Calculated properties

r²SCAN ΔSCF on r²SCAN+rVV10 geometries gives a C atom (in C4CoO4; bonded to O and Co, and to Cu of the surface; one of 6 alike) of reacted Co2(CO)8 (split into 2 × C4CoO4 (on Cu)) on clean (111) surface of copper (coverage 1.14 × 10¹⁴ cm⁻²) (remark: its lab check passed, but had no case like this; other products may be lower) a C 1s core-level binding energy relative to E_F (calibrated against one experimental peak) of 286.06 eV.
HSE06 ΔSCF on r²SCAN+rVV10 geometries gives a C atom (in C9H22O4V; bonded to H, O and 2 C; one of 3 alike) of the adsorbed product of the step O-H* + VO(OiPr)3 → O-V(OH)(OiPr)3* on α-cristobalite SiO2(101) with 4.9 single silanols per nm² (coverage 0.61 per nm²) (remark: its lab check passed, but had no case like this; the product may have lower forms) a C 1s binding energy (referenced to the vacuum level of the adsorbate-free surface, calibrated to one measured line) of 292.07 eV.
PBEsol ΔSCF on r²SCAN+rVV10 geometries gives a C atom (bonded to H and 2 C; C-C 1.37 to 1.43 Å) of intact adsorbed Ru(EtCp)2 on buckled-dimer Si₀.₅Ge₀.₅(100)p(2×2) surface without adsorbates (coverage 0.82 × 10¹⁴ cm⁻²) (remark: its lab check passed, but had no case like this; one random arrangement of the alloy; partly dissociated, with a bond stretched by over 18%; less sure, as electrons probably drifted into a level that the hole pulls down) a C 1s binding energy (referenced to the vacuum level of the adsorbate-free surface, calibrated to one measured line) of 289.13 eV.
RPBE ΔSCF on r²SCAN+rVV10 geometries predicts that a C atom (bonded to 2 H, N and C; one of 4 alike) of intact adsorbed SiH2(NEt2)2 on bare cubic TaN(100), distorted (coverage 0.65 per nm²) (remark: its lab check passed, but had no case like this; the thin slab distorts; the surface is metastable, as it has a lower form; the slab is probably too thin, so it may be 0.4 eV off; the hole is probably overscreened in this small cell) has a C 1s core-level binding energy relative to E_F (calibrated against one experimental peak) of 286.75 eV.
RPBE ΔSCF on r²SCAN+rVV10 geometries gives a C atom (in C2H5; bonded to 2 H and C, and to 2 W of the surface) of the adsorbed product of the step ZnEt2 → ZnEt* + Et* on 0.5 ML O(3-fold hollow)/W(110)-(2×1) (coverage 0.88 × 10¹⁴ cm⁻²) (remark: its lab check passed, but had no case like this; the product may have lower forms) a C 1s core-level binding energy relative to E_F (calibrated against one experimental peak) of 283.78 eV.
HSE06 ΔSCF on r²SCAN+rVV10 geometries predicts that a C atom (in C2H5Al; bonded to 3 H and C) of reacted AlEt3 (split into C2H5Al (on Ga and N) and 2 × C2H5 (on Ga)) on bare GaN(101̄0) surface (coverage 1.01 × 10¹⁴ cm⁻²) (remark: its lab check passed, but had no case like this; other products may be lower) has a C 1s binding energy (referenced to the vacuum level of the adsorbate-free surface, calibrated to one measured line) of 290.16 eV.
RPBE ΔSCF on r²SCAN+rVV10 geometries gives a C atom (in C4H12N2Ti; bonded to 3 H and N; C-N 1.46 Å; one of 3 alike) of the adsorbed product of the step Ti(NMe2)3* → Ti(NMe2)2* + NMe2* (earlier: Ti(NMe2)4 dissociates at its bond to NMe2) on clean (110) surface of molybdenum (coverage 0.89 × 10¹⁴ cm⁻²) (remark: its lab check passed, but had no case like this; the product may have lower forms) a C 1s core-level binding energy relative to E_F (calibrated against one experimental peak) of 285.50 eV.
RPBE ΔSCF on r²SCAN+rVV10 geometries predicts that a C atom (bonded to 3 H and C; C-C 1.49 Å; one of 4 alike) of intact adsorbed Ir(acac)3 on clean (111) surface of iridium (coverage 0.63 × 10¹⁴ cm⁻²) (remark: its lab check passed, but had no case like this) has a C 1s core-level binding energy relative to E_F (calibrated against one experimental peak) of 284.83 eV.
PBEsol ΔSCF on r²SCAN+rVV10 geometries predicts that a C atom (in C6H18N3Ti; bonded to 3 H and N; one of 6 alike) of the adsorbed product of the step O-H* + Ti(NMe2)4 → O-Ti(NMe2)3* + HNMe2 on hydroxylated monoclinic ZrO₂(1̄11) surface (4.5 bridging OH/nm²) (coverage 0.75 × 10¹⁴ cm⁻²) (remark: its lab check passed, but had no case like this; the product may have lower forms) has a C 1s binding energy (referenced to the vacuum level of the adsorbate-free surface, calibrated to one measured line) of 289.95 eV.
HSE06 ΔSCF on r²SCAN+rVV10 geometries predicts that a C atom (in C4H13AlN; bonded to 3 H and N; one of 2 alike) of the adsorbed product of the step O-H* + AlH3(NEtMe2) → O-AlH2(NEtMe2)* + H2 on hydroxylated α-Al2O3(0001), with 15.3 bridging OH per nm² (coverage 0.73 per nm²) (remark: its lab check passed, but had no case like this; the product may have lower forms) has a C 1s binding energy (referenced to the vacuum level of the adsorbate-free surface, calibrated to one measured line) of 290.20 eV.
PBEsol ΔSCF on r²SCAN+rVV10 geometries predicts that a C atom (bonded to H and 2 C, and to 2 Ta of the surface; C-C 1.45 to 1.50 Å, C-surface Ta 2.35 to 2.42 Å) of intact adsorbed pyridine on bare Ta(110) (coverage 0.81 per nm²) (remark: its lab check passed, but had no case like this) has a C 1s core-level binding energy relative to E_F (calibrated against one experimental peak) of 284.67 eV.
r²SCAN ΔSCF on r²SCAN+rVV10 geometries predicts that a C atom (in C2H5O; bonded to 3 H and C) of reacted EtOH (split into C2H5O (on Y) and H (on O)) on Y₂O₃(111) (bixbyite, hydroxylated, bridging OH: 3.1 nm⁻²) (coverage 0.52 × 10¹⁴ cm⁻²) (remark: its lab check passed, but had no case like this; other products may be lower) has a C 1s binding energy (referenced to the vacuum level of the adsorbate-free surface, calibrated to one measured line) of 289.05 eV.
PBEsol ΔSCF on r²SCAN+rVV10 geometries gives a C atom (in C12H29N3Ta; bonded to 2 H, N and C; one of 4 alike) of reacted Ta(NtBu)(NEt2)3 (split into C12H29N3Ta (on Si) and C4H10N (on Si)) on bare Si(100), with buckled dimers (p(2×2)) (coverage 0.42 per nm²) (remark: its lab check passed, but had no case like this; other products may be lower) a C 1s binding energy (referenced to the vacuum level of the adsorbate-free surface, calibrated to one measured line) of 291.35 eV.
RPBE ΔSCF on r²SCAN+rVV10 geometries predicts that a C atom (bonded to 2 O and C) of intact adsorbed acetic acid on clean (111) surface of palladium (coverage 0.95 × 10¹⁴ cm⁻²) has a C 1s core-level binding energy relative to E_F (calibrated against one experimental peak) of 287.51 eV.
PBEsol ΔSCF on r²SCAN+rVV10 geometries gives a C atom (bonded to 2 H, C and Si) of intact adsorbed Si(nPr)Cl3 on hydroxylated anatase TiO₂(001) slab with 4.7 terminally bound OH per nm² of surface (coverage 0.78 × 10¹⁴ cm⁻²) (remark: its lab check passed, but had no case like this; the real surface's full reconstruction is left out) a C 1s binding energy (referenced to the vacuum level of the adsorbate-free surface, calibrated to one measured line) of 289.51 eV.
PBEsol ΔSCF on r²SCAN+rVV10 geometries gives a C atom (bonded to 2 F, and to 2 Si and 2 Ti of the surface) of intact adsorbed CF2 on bare (001) surface of C54-TiSi₂ (coverage 0.64 × 10¹⁴ cm⁻²) (remark: its lab check passed, but had no case like this; the thin slab distorts; the surface is metastable, as it has a lower form; at best metastable, as a reacted form is lower) a C 1s core-level binding energy relative to E_F (calibrated against one experimental peak) of 287.22 eV.
r²SCAN ΔSCF on r²SCAN+rVV10 geometries gives a C atom (bonded to 3 H and C; one of 3 alike) of intact adsorbed GaEt3 on bare MgO(100) surface (coverage 0.71 × 10¹⁴ cm⁻²) (remark: its lab check passed, but had no case like this) a C 1s binding energy (referenced to the vacuum level of the adsorbate-free surface, calibrated to one measured line) of 289.12 eV.
HSE06 ΔSCF on r²SCAN+rVV10 geometries predicts that a C atom (bonded to 3 H and C; C-C 1.52 Å) of intact adsorbed Ru(EtCp)2 on non-crystalline HfO₂ carrying 6.7 fluorine atoms per nm² of surface (coverage 0.84 × 10¹⁴ cm⁻²) (remark: its lab check passed, but had no case like this; one small patch, and a learned potential made the glass; the surface is metastable, as it has a lower form) has a C 1s binding energy (referenced to the vacuum level of the adsorbate-free surface, calibrated to one measured line) of 290.04 eV.
PBEsol ΔSCF on r²SCAN+rVV10 geometries predicts that a C atom (bonded to O and Co, and to Si of the surface) of intact adsorbed dicobalt hexacarbonyl tert-butylacetylene on bare NiSi(010), in the setting Pnma, whose b is the shortest axis (coverage 0.44 per nm²) (remark: its lab check passed, but had no case like this; the thin slab distorts; the surface is metastable, as it has a lower form; partly dissociated, with a bond stretched by over 18%; a bond of the surface opens) has a C 1s core-level binding energy relative to E_F (calibrated against one experimental peak) of 285.39 eV.
PBEsol ΔSCF on r²SCAN+rVV10 geometries gives a C atom (in C9H21O3Ti; bonded to H, O and 2 C; one of 3 alike) of the adsorbed product of the step O-H* + Ti(OiPr)4 → O-Ti(OiPr)3* + iPrOH on hydroxylated wurtzite ZnO(10-10), with 3.0 terminal OH, 3.0 bridging OH and 3.0 H2O per nm² (coverage 0.75 per nm²) (remark: its lab check passed, but had no case like this; the product may have lower forms) a C 1s binding energy (referenced to the vacuum level of the adsorbate-free surface, calibrated to one measured line) of 291.09 eV.
PBEsol ΔSCF on r²SCAN+rVV10 geometries predicts that a C atom (in C2H6N; bonded to 3 H and N; one of 2 alike) of the adsorbed product of the step SiH(NMe2)3 → SiH(NMe2)2* + NMe2* on bare TiN(100) (coverage 0.86 per nm²) (remark: its lab check passed, but had no case like this; the program warned about the relaxation's electronic state; the product may have lower forms; the hole is probably overscreened in this small cell) has a C 1s core-level binding energy relative to E_F (calibrated against one experimental peak) of 285.88 eV.
PBEsol ΔSCF on r²SCAN+rVV10 geometries predicts that a C atom (in CH3; bonded to 3 H, and to Si of the surface) of reacted SiMe3(NMe2) (split into C4H12NSi (on C and Si) and CH3 (on Si)) on 4H-SiC (112̄0), clean (coverage 0.93 × 10¹⁴ cm⁻²) (remark: its lab check passed, but had no case like this; other products may be lower) has a C 1s binding energy (referenced to the vacuum level of the adsorbate-free surface, calibrated to one measured line) of 288.86 eV and a C 1s core-level shift with respect to the substrate line of 0.76 eV.
r²SCAN ΔSCF on r²SCAN+rVV10 geometries gives a C atom (bonded to 3 H and C; 2.9 Å above the adsorbate-free surface's top heavy atom; one of 2 alike) of intact adsorbed SiH2(NEt2)2 on Ru(0001) slab with an ordered (2×2) overlayer of O adatoms in threefold hcp positions (¼ monolayer) (coverage 0.57 × 10¹⁴ cm⁻²) (remark: its lab check passed, but had no case like this; partly dissociated, with a bond stretched by over 18%; at best metastable, as a reacted form is lower; a bond of the surface opens) a C 1s core-level binding energy relative to E_F (calibrated against one experimental peak) of 285.05 eV.
HSE06 ΔSCF on r²SCAN+rVV10 geometries gives a C atom (bonded to 3 H and Si) of intact adsorbed SiMe3Cl on AlN(0001), with three F for every four top Al atoms (coverage 1.00 per nm²) (remark: its lab check passed, but had no case like this; the slab has an unscreened polarization field; the slab's own field lowers the top's lines by roughly 0.55 eV against the substrate's; at best metastable, as a reacted form is lower; a bond of the surface opens) a C 1s binding energy (referenced to the vacuum level of the adsorbate-free surface, calibrated to one measured line) of 290.77 eV.
RPBE ΔSCF on r²SCAN+rVV10 geometries gives a C atom (in C5HF4O2; bonded to H and 2 C, and to 2 Ti of the surface) of reacted hexafluoroacetylacetone (enol) (split into C5HF4O2 (on Ti), 2 × F (on Ti) and H (on Ti)) on clean (0001) surface of titanium (coverage 0.84 × 10¹⁴ cm⁻²) (remark: its lab check passed, but had no case like this; other products may be lower) a C 1s core-level binding energy relative to E_F (calibrated against one experimental peak) of 284.66 eV.
PBEsol ΔSCF on r²SCAN+rVV10 geometries gives a C atom (in C4F5; bonded to F and 2 C; one of 2 alike) of reacted octafluorocyclobutane (split into C4F5 (on N and Si) and 3 × F (on Si)) on clean (0001) surface of β-Si₃N₄ (coverage 0.67 × 10¹⁴ cm⁻²) (remark: its lab check passed, but had no case like this; the surface is metastable, as it has a lower form; other products may be lower; less sure, as electrons probably drifted into a level that the hole pulls down) a C 1s binding energy (referenced to the vacuum level of the adsorbate-free surface, calibrated to one measured line) of 293.72 eV.
RPBE ΔSCF on r²SCAN+rVV10 geometries gives a C atom (bonded to H and 2 C, and to Co of the surface; one of 4 alike) of intact adsorbed CoCp2 on bare Co(0001) (coverage 1.19 per nm²) (remark: its lab check passed, but had no case like this; partly dissociated, with a bond stretched by over 18%; at best metastable, as a reacted form is lower) a C 1s core-level binding energy relative to E_F (calibrated against one experimental peak) of 283.80 eV.
r²SCAN ΔSCF on r²SCAN+rVV10 geometries gives a C atom (bonded to 3 H and C; one of 2 alike) of intact adsorbed ZnEt2 on amorphous InGaZnO₄ surface with OH at an areal density of 6.9 nm⁻² (coverage 0.43 × 10¹⁴ cm⁻²) (remark: its lab check passed, but had no case like this; one small patch, and a learned potential made the glass; the surface is metastable, as it has a lower form) a C 1s binding energy (referenced to the vacuum level of the adsorbate-free surface, calibrated to one measured line) of 289.10 eV.
PBEsol ΔSCF on r²SCAN+rVV10 geometries predicts that a C atom (in C12H10Co2O6; bonded to C, O and Co, and to Al of the surface; one of 2 alike) of reacted dicobalt hexacarbonyl tert-butylacetylene (rearranged) on bare Al(111) (coverage 0.91 per nm²) (remark: its lab check passed, but had no case like this; other products may be lower) has a C 1s core-level binding energy relative to E_F (calibrated against one experimental peak) of 285.15 eV.
HSE06 ΔSCF on r²SCAN+rVV10 geometries gives a C atom (in C2H6N; bonded to 3 H and N; one of 2 alike) of the adsorbed product of the step SiH(NMe2)3 → SiH(NMe2)2* + NMe2* on clean (100) surface of germanium with p(2×2) ordering of buckled dimers (coverage 0.78 × 10¹⁴ cm⁻²) (remark: its lab check passed, but had no case like this; the product may have lower forms) a C 1s binding energy (referenced to the vacuum level of the adsorbate-free surface, calibrated to one measured line) of 290.01 eV.
HSE06 ΔSCF on r²SCAN+rVV10 geometries gives a C atom (bonded to 3 H and O; one of 4 alike) of intact adsorbed Hf(OMe)4 on amorphous Si₂N₂O surface with NH₂, OH and NH densities of 1.7, 3.4 and 3.4 nm⁻², respectively (coverage 0.85 × 10¹⁴ cm⁻²) (remark: its lab check passed, but had no case like this; one small patch, and a learned potential made the glass; the surface is metastable, as it has a lower form) a C 1s binding energy (referenced to the vacuum level of the adsorbate-free surface, calibrated to one measured line) of 291.23 eV.
PBEsol ΔSCF on r²SCAN+rVV10 geometries gives a C atom (bonded to 3 H and C) of intact adsorbed HNEtMe on Si-terminated bare CoSi₂(111) surface (outermost trilayer Si-Co-Si) (coverage 0.91 × 10¹⁴ cm⁻²) (remark: its lab check passed, but had no case like this; the hole is probably overscreened in this small cell) a C 1s core-level binding energy relative to E_F (calibrated against one experimental peak) of 285.68 eV.